{"formula": "Ga3In2Bi5", "sg": "I-4m2", "xc": "r2SCAN+SOC", "ΔEf [eV atom⁻¹]": 0.0}
{"formula": "Zr3As2O3", "sg": "Cmcm", "xc": "vdW-DF3-opt2", "theoretical E_gap [eV]": 0.2}
{"formula": "CsKBe2Br6 (cesium potassium beryllium bromide)", "sg": "Cm", "xc": "PBEsol+D3(BJ)", "average volume per atom [Å³ per atom]": 28}
{"formula": "Li3LaSb2 (lithium lanthanum antimonide)", "sg": "P-3m1", "xc": "DFT-LDA", "remark": "without LO-TO splitting", "ω_max(Γ) [1/cm]": 388}